Calculated properties

Calculations on Sc3GaC in Pm-3m (on the lattice of Sc3SnC) with GGA-PBEsol yield a shear modulus (Hill average) of 85.12 GPa, a Young's modulus (Hill average) of 197.0 GPa, an elastic constant C11 of 224.6 GPa, an elastic constant C12 of 31.37 GPa, an elastic constant C44 of 78.22 GPa and a Poisson's ratio (Hill average) of 0.157.
Calculations on ordered Ga0.875Al0.125Sb in P3m1, No. 156 with PET-OMAD-S (machine-learned potential) yield a shear modulus (Hill average) of 26.36 GPa, a Young's modulus (Hill average) of 66.80 GPa, an elastic constant C11 of 84.98 GPa, an elastic constant C12 of 33.68 GPa, an elastic constant C13 of 23.28 GPa and an elastic constant C33 of 100.1 GPa.